We ran DFT-r2SCAN on W replacing Cu (WCu) in copper(I) tetracyanoborate (space group P-43m, no. 215) (1 in 4) and found that its computed largest gap near EF is 0.994 eV and its computed energy gap between occupied and unoccupied states is 0.000 eV.
When Cs2P2Se6Zn (space group P-1, no. 2) is calculated with DFT-HSE06, the computed largest gap near EF is 3.033 eV and the computed energy gap between occupied and unoccupied states is 3.033 eV.